DFT results

Ta3Fe [P4/mmm] by LDA (VWN) => magnetic moment 0.10 μB/atom
Cu9Sn2Rh [Immm] by DFT-PBEsol => volume 13.2 Å³/atom
Mg2HgZn2Se5 [R3m] by PBEsol+U => calculated band gap 0.58 eV
ScTa2Ga4 [I4/mmm] by DFT-HSE06 => calculated band gap 0.00 eV
Ba2LaRuO6 [P-1], (100) biaxial strain, ε = +1% by MACE-MPA-0+D3(BJ) (machine-learned potential) (remark: not the ground state) => energy relative to the unstrained cell 1.721 meV/atom, mean in-plane stress, positive in tension 1.736 GPa
HfZr2As4 [I-42d] by rev-vdW-DF2 (remark: doubtful: it includes the strain energy of another functional's geometry) => formation energy -0.92 eV/atom
Rb2CaThS4 [P2/m] by DFT-r2SCAN => electron effective mass 0.78 m_e
CaZnO2 [Cmcm] by DFT (LDA) => calculated smallest direct gap 2.183 eV
Ga2S2Te [I4_1md] by DFT-PBEsol => calculated smallest direct gap 2.112 eV
W4GaGe [P4/mmm] by SCAN+rVV10 => calculated band gap 0.00 eV
ordered Hf0.5Ti0.5Mn2 [F-43m] by AM05 => magnetic moment 0.40 μB/atom
Ba2Sr2Zn [P4/mmm] by DFT (LDA) => formation energy 0.02 eV/atom
RbMgN3O6 [R3] by DFT-PBEsol => shear modulus (Hill average) 15.10 GPa, Young's modulus (Hill average) 39.33 GPa, elastic constant C11 52.76 GPa, elastic constant C12 24.38 GPa, elastic constant C13 20.73 GPa
titanium orthosilicate (TiSiO4) [Cmmm] by PET-OMAD-S (machine-learned potential) => volume 9.1 Å³/atom
ordered GaSe0.5S0.5 [R3m] by r2SCAN0 => calculated smallest direct gap 3.154 eV
Mo2RhNi [P4/mmm] by PET-OMAD-S (machine-learned potential) => shear modulus (Hill average) 117.9 GPa, Young's modulus (Hill average) 305.3 GPa, elastic constant C11 335.4 GPa, elastic constant C12 232.6 GPa, elastic constant C13 175.3 GPa, elastic constant C33 394.9 GPa
lanthanum(III) oxide (La2O3) [R-3c] by PET-MAD-S 1.6 (machine-learned potential) => energy relative to the P-3m1 structure 41.40 meV/atom
SiSe2O6 [P2_1/c] by optPBE-vdW => volume 13.3 Å³/atom
W3Si4 [I4/mmm] by MS0 => density of states within about 0.2 eV of the Fermi level 0.154 states/eV per atom
WMoAl2 [Pm] by MACE-MPA-0 (machine-learned potential) (remark: without LO-TO splitting) => highest zone-center phonon 324 cm-1
L12 Pt3In by optB88-vdW => density of states within about 0.2 eV of the Fermi level 0.814 states/eV per atom, mean Fermi velocity 3.738 10⁵ m/s
PtCoSi [F-43m] by HSEsol (remark: without LO-TO splitting) => highest zone-center phonon 400 cm-1
TaRh2Al3 [P4mm] by DFT-PBEsol => resistivity times mean free path, ρλ (along c) 19.04 10⁻¹⁶ Ω m², Poisson's ratio (Hill average) 0.320, longitudinal speed of sound in a polycrystal 5.564 km/s, transverse speed of sound in a polycrystal 2.864 km/s, elastic Debye temperature 392.5 K
Ag3Cd [Pm-3m], using the Ag3In cell parameters by MS2 => density of states within about 0.2 eV of the Fermi level 0.267 states/eV per atom, mean Fermi velocity 12.79 10⁵ m/s
Cs2AgCuTe2 [Amm2] by DFT-PBEsol => calculated band gap 0.42 eV
Zn7Se2Te5 [R3m] by Stillinger-Weber (force field) => bulk modulus 66 GPa
YAuS2 [R-3m] by SCAN+rVV10 => volume 26.2 Å³/atom
Sc2PbZrO6 [R3] by SevenNet-0 (machine-learned potential) (remark: without LO-TO splitting) => highest zone-center phonon 620 cm-1
Sc2AuGa3 [P3m1] by DFT (LDA) => density of states within about 0.2 eV of the Fermi level 0.260 states/eV per atom
beta-aluminium titanate [Cmcm], +2.4% [010] uniaxial strain by DFT-HSE06 => calculated smallest direct gap 4.982 eV
RbLaSe2 [P-3m1] by DFT-r2SCAN => mean lattice thermal conductivity at 300 K 2.168 W/(m K), lattice thermal conductivity across the c axis at 300 K 2.639 W/(m K), lattice thermal conductivity along the c axis at 300 K 1.227 W/(m K), mean lattice thermal conductivity at 300 K with a single isotope of each element 2.185 W/(m K)
Sc6BCSn2 [Fm-3m] by DFT-r2SCAN => density of states within about 0.4 eV of the Fermi level 0.344 states/eV per atom, shear modulus (Hill average) 81.86 GPa, Young's modulus (Hill average) 191.9 GPa, highest zone-centre vibration of the computed cell 559.1 cm⁻¹, energy of mixing from Sc3BSn and Sc3CSn in the Pm-3m structure -7.338 meV/atom, Poisson's ratio (Hill average) 0.172